Simulation summary

| Compound | Symmetry | Case | Method | Bulk modulus [GPa] | measured |
|---|---|---|---|---|---|
| YScCu4 | C2/m | - | r2SCAN meta-GGA | 86 | - |
| WP4 | C2/m, No. 12 | - | PET-OMat-S (machine-learned potential) | 135 | - |
| La8Se3S9 | Pm | - | MACE-MPA-0+D3(BJ) (machine-learned potential) | 73 | - |
| YRuGe3 | I4mm | - | DFT (PBEsol) | 113 | - |
| CsRb2Au3Bi2 | R-3m | - | DFT (PBEsol) | 19 | - |
| YOs2GeAs | I4mm | - | HSE06 hybrid DFT | 174 | - |
| Hf3ZrZn2In2 | I4mm, No. 107 | - | DFT (PBEsol) | 112 | - |
| CrFeIr2 | I-4m2, No. 119 | - | PET-OMat-S (machine-learned potential) | 243 | - |
| Nb3Mo2Ru | P4/mmm | - | DFT (PBEsol) | 240 | - |
| Ca4Sn6AlZn | P1, No. 1 | - | r2SCAN meta-GGA | 46 | - |
| Hf6W3Pd2Au | Cmmm, No. 65 | - | PET-MAD-S 1.6 (machine-learned potential) | 144 | - |
| Cs2CaBr2I2 | I4/mmm, No. 139 | - | PET-OMat-S (machine-learned potential) | 12 | - |
| K2SCl6 | Fm-3m | - | PET-MAD-S 1.6 (machine-learned potential) | 17 | - |
| TiPtSi | P63mc, No. 186 | - | PET-MAD-S 1.6 (machine-learned potential) | 171 | - |
| SrPtAs2 | P2/m, No. 10 | - | r2SCAN meta-GGA | 65 | - |
| MgSiO3 | P21/m, No. 11 | - | rVV10 | 73 | MgSiO3 (enstatite, orthorhombic pyroxene): bulk modulus 107.8 GPa (298 K, adiabatic, isotropic average) |
| Ta2SiGe | Cmmm | - | DFT (PBEsol) | 184 | - |
| ZnCo3Ge2 | P6/mmm, No. 191 | - | DFT (PBEsol) | 168 | - |
| Mo2RuAl3 | P63/mmc, No. 194 | - | MACE-MPA-0 (machine-learned potential) | 181 | - |
| LaYRhNi | Amm2, No. 38 | - | DFT (PBEsol) | 82 | - |
| Ti3NiRh2 | P4/mmm, No. 123 | - | PET-OMat-S (machine-learned potential) | 174 | - |
| Mg3Pd2In | P4/mmm, No. 123 | - | DFT (PBEsol) | 65 | - |
| Li2ThGeSe4 | P2/m, No. 10 | - | DFT (PBEsol) | 43 | - |
| chalcopyrite CuGaSe2 | I-42d, No. 122 | at 1 GPa | DFT (PBEsol) | 75 | CuGaSe2 (chalcopyrite, I-42d) at ambient pressure: bulk modulus 71 GPa |